Calculated properties

crystal, symmetry, functional, remark, bulk modulus B [GPa]
Al2TaTi, Cmmm, r²SCAN, -, 145
HgCdSeTe, Pm, Stillinger-Weber (force field), -, 47
Al2AgLiTe4, I-4, PBEsol, -, 38
Na8SeO3, Pm-3m, LDA, -, 45
Mn7Pd, Fm-3m, HSE06, doubtful, 54
SnYMg2N, P4/mmm, r²SCAN, -, 89
Hf3InN4, Pm-3m, PET-OMAD-S (machine-learned potential), -, 229
RhLiCs2F6, P-3m1, PET-MAD-S 1.6 (machine-learned potential), -, 27
SnSrP2O8, C2/m, SevenNet-l3i5 (machine-learned potential), -, 65
AlAuLa, C2/m, MACE-MPA-0 (machine-learned potential), -, 43
Bi4S3SeTe2, R3m, PET-MAD-S 1.6+D3(BJ) (machine-learned potential), -, 35
Fr2CsK3I6, C2/m, PBEsol, -, 11
Mg4SrBa, F-43m, PET-OMAD-S (machine-learned potential), -, 22
KLi2VO4, I-42m, PBEsol, -, 56
Zr3HfC, Pm-3m, MACE-MPA-0 (machine-learned potential), -, 118
AuRbCsSb, P21/m, PBEsol, -, 16